DFT results

r2SCAN predicts that amorphous indium gallium tin oxide (In:Ga:Sn = 4:1:1 in atomic ratio) with interstitial hydrogen (In–H–In bridge in charge state -1, bonds of 1.83 and 2.02 Å, min. H···O separation 2.49 Å) (remark: a learned potential made the glass; this method's wavenumbers just missed their lab check) has a highest harmonic vibrational frequency of H of 1563 cm⁻¹ and a net Bader charge of H of -0.46 e. r2SCAN predicts that amorphous indium gallium zinc oxide (In:Ga:Zn = 2:2:1 in atomic ratio) with interstitial hydrogen (Ga-bound H in charge state -1, bond length 1.58 Å, min. H···O separation 2.57 Å) (remark: a learned potential made the glass; this method's wavenumbers just missed their lab check) has a highest harmonic vibrational frequency of H of 1763 cm⁻¹ and a net Bader charge of H of -0.42 e. r2SCAN predicts that interstitial H in amorphous In-Ga-Zn oxide (In:Ga:Zn = 4:1:1) (charge -1, with H bonded to Zn at 1.61 Å, In at 1.82 Å, and 2.25 Å from the nearest O) (remark: a learned potential made the glass; this method's wavenumbers just missed their lab check) has a highest harmonic vibrational frequency of H of 1711 cm⁻¹ and a net Bader charge of H of -0.36 e. r2SCAN gives an H at an O vacancy site in amorphous Ga Zn oxide with Ga and Zn in the atomic ratio 1:1 (Zn–H–Zn bridge in charge state -1, bonds of 1.60 and 1.92 Å, min. H···O separation 2.51 Å) (remark: a learned potential made the glass; this method's wavenumbers just missed their lab check) a highest harmonic vibrational frequency of H of 1628 cm⁻¹ and a net Bader charge of H of -0.43 e. r2SCAN gives interstitial H in amorphous InGaZnO4 of low density (4.75 g/cm³) (charge -1, with H bonded to In at 1.71 Å, and 2.70 Å from the nearest O) (remark: a learned potential made the glass; this method's wavenumbers just missed their lab check) a highest harmonic vibrational frequency of H of 1828 cm⁻¹ and a net Bader charge of H of -0.31 e. r2SCAN predicts that an H at an O vacancy site in amorphous In Ga oxide with In and Ga in the atomic ratio 1:1 (q = -1, H–Ga = 1.58 Å, H–In = 2.02 Å, nearest O at 2.51 Å from H) (remark: a learned potential made the glass; this method's wavenumbers just missed their lab check) has a highest harmonic vibrational frequency of H of 1809 cm⁻¹ and a net Bader charge of H of -0.49 e. r2SCAN predicts that V_O containing one H in amorphous In_10Ga_1Zn_1O_x (In–H–In bridge in charge state +1, bonds of 1.90 and 2.12 Å, min. H···O separation 2.78 Å) (remark: a learned potential made the glass; this method's wavenumbers just missed their lab check) has a highest harmonic vibrational frequency of H of 1229 cm⁻¹ and a net Bader charge of H of -0.47 e. r2SCAN gives amorphous indium gallium zinc oxide (In:Ga:Zn = 1:1:4 in atomic ratio) with interstitial hydrogen (Zn–H–Zn bridge in charge state -1, bonds of 1.67 and 1.74 Å, min. H···O separation 2.59 Å) (remark: a learned potential made the glass; this method's wavenumbers just missed their lab check) a highest harmonic vibrational frequency of H of 1473 cm⁻¹ and a net Bader charge of H of -0.43 e.